First-principles data

crystal, case, theory, remark, interatomic distance of the newly created Sb-Si bond in the reaction product [Å], interatomic distance of the newly created H-Si bond in the reaction product [Å]
clean Si(001)-2×1 with rebonded SB steps, "reaction SbH3(g) → SbH2* + H* (dissociative adsorption) at the two atoms of the upper terrace's last dimer (bare Si and bare Si), 4.73 nm² cell", r2SCAN+rVV10, "the steps were kept buckled, though a level form with spins is lower in some methods", 2.60, 1.49